First-principles data

Calculations on Al(CH3CH(CH2)CH3)2Br/Al-terminated D0₂₃-ZrAl3(110) with detailed balance with unit sticking on r²SCAN+rVV10//rev-vdW-DF2 (remark: the same calculation in rev-vdW-DF2 missed its lab check on binding energies; some starts fell apart, so it may be short-lived) yield a log10 of the thermal desorption rate constant k_des in s⁻¹ at 200 °C of -0.1, a log10 of the thermal desorption rate constant k_des in s⁻¹ at 300 °C of 3.2 and a log10 of the thermal desorption rate constant k_des in s⁻¹ at 400 °C of 5.5.

With detailed balance with unit sticking on rev-vdW-DF2, we obtain for AlH2(dmap) adsorbed on Al/Cu-terminated η2-CuAl(001) (axes b < c < a) (dmap: 1-dimethylamino-2-propoxide) (remark: this method missed its lab check on binding energies) a log10 of the thermal desorption rate constant k_des in s⁻¹ at 200 °C of -8.5, a log10 of the thermal desorption rate constant k_des in s⁻¹ at 300 °C of -3.7 and a log10 of the thermal desorption rate constant k_des in s⁻¹ at 400 °C of -0.4.